rhombohedral ordered InP0.25As0.75 (R3m) by PBEsol -> volume per atom 27.5 Å3/atom